Calculations on BeAg2SiSe4 (#82) with r²SCAN yield an electron band mass of 0.17 m_e.
Calculations on LuAlH4F2 (#139) with PBEsol+D3(BJ) yield an electron band mass of 0.72 m_e.